Ba2MgP2 (Ibam) | r2SCAN + spin-orbit coupling (remark: The undoped crystal's own electrons and holes change the coefficient by 10 μV/K or more up to 10¹⁸ per cm³ at 900 K, and the second set's often at heavier doping and lower temperature too. Those values hang on the gap, and on giving electrons and holes the same relaxation time. r2SCAN usually makes a gap too narrow. HSE06 gives these bands a gap of 1.27 eV) | Seebeck coefficient S (undoped, DOS scattering, 600 K) -399 μV/K | Seebeck coefficient S (undoped, DOS scattering, 900 K) -372 μV/K
monoclinic SrTeS2 (C2/c, #15), positive charge carriers (holes) | r2SCAN + spin-orbit coupling (remark: The undoped crystal's own electrons and holes change the coefficient by 10 μV/K or more up to 10¹⁹ per cm³ at 900 K, and the second set's often at heavier doping and lower temperature too. Those values, of which some even have their sign reversed, hang on the gap, and on giving electrons and holes the same relaxation time. r2SCAN usually makes a gap too narrow. HSE06 gives these bands a gap of 1.45 eV) | S (900 K, doping 1e+18 cm⁻³) -214 μV/K | S (900 K, doping 1e+19 cm⁻³) 510 μV/K | S (900 K, doping 1e+20 cm⁻³) 394 μV/K | S (900 K, doping 1e+21 cm⁻³) 195 μV/K